[r2SCAN] amorphous oxide of Ga and Zn in the atomic ratio 1:2, O atom (bonded to 2 Ga and 1 Zn at 1.85 to 2.04 Å), quenched, defect-free, sample ID 4 (remark: such values missed their lab check; a learned potential made the glass): oxygen-17 quadrupolar coupling C_Q = 4.94 MHz, electric field gradient asymmetry parameter = 0.39
[DD-r2SCAN] low quartz (silica), Sn incorporated on the Si sublattice next to an O interstitial, lowest formation energy configuration for each q (remark: not checked against measurements): (0/+1) level relative to the valence band maximum = 3.44 eV, pressure coefficient of the energy separation from the VBM up to the (+1/0) level = 5 meV/GPa, ∂(E_CBM − ε(+1/0))/∂P = 124 meV/GPa
[LAK + Landauer transport] Ni at the (10-13)[1-210] symmetric tilt boundary in hexagonal close-packed Ru, replacing Ru, 1.5 solute atoms per nm² (remark: the same calculation in r2SCAN missed its lab check on pure metals' clean boundaries; may not be converged): solute contribution to the specific grain boundary resistance = 0.027 fΩ m², Sharvin-corrected specific resistance = 0.345 fΩ m², average electron reflection coefficient = 38.0 %, ballistic Landauer conductance per unit area = 1.100 ×10¹⁵ S/m²
[HSE06-D3(BJ)//r2SCAN+rVV10] PbF2 (β polymorph), (111) surface, reaction Pb(acac)* + F* + Hacac(g) → Pb(acac)2* + HF(g) at a top Pb atom (originally bonded to 7 F), cell area 1.35 nm² (remark: not checked against measurements; a state may be metastable; may include a rearrangement of the surface): reaction energy of the ligand's uptake = -0.03 eV
[HSE06] diamond cubic silicon, substitutional In atom next to Ni at an interstitial site, lowest formation energy configuration for each q: P_min (q = 0), lowest principal value of the elastic dipole tensor Pij (P > 0 for expansion) = 6.1 eV, middle principal value of the elastic dipole tensor Pij at q = 0 (positive = expands the crystal) = 12.7 eV, elastic dipole tensor, max. principal value (q = 0, > 0 for expansion) = 13.9 eV
[r2SCAN] monoclinic gallium oxide, N incorporated on the O sublattice next to a vacant O site, 4-fold Ga-coordinated O site (mean distance 2.01 Å) and 4-fold Ga-coordinated O site (mean distance 2.01 Å), total magnetic moment 1 μB for q = +2 and 0 μB for q = +1, metastable configuration for q = +2 (remark: from an extrapolated curve; such values missed their lab check): reorganization energy in charge state +2, from the optimized geometry of charge state +1 = 0.99 eV, electron–phonon coupling strength (Huang–Rhys factor) in charge state +2, from the geometry of charge state +1 = 28
[PBEsol on HSE06 geometries] wurtzite zinc oxide [P63mc, hexagonal], Ag incorporated on the Zn sublattice next to Li at an interstitial site, charge +1, spin 1/2, about Cs symmetry, nucleus: Zn with 4 O at 1.95 to 1.99 Å, 2.97 Å from the atom with the most spin, mean of 2 alike: quadrupole coupling constant of ⁶⁷Zn = -7.00 MHz, net unpaired spin inside the atomic Voronoi polyhedron = 0.011 electrons
[rev-vdW-DF2] OCHCC(O)O on Ir(100) (remark: this method missed its lab check): energy of formation from H2O(g), CH4(g) and H2(g) = 3.64 eV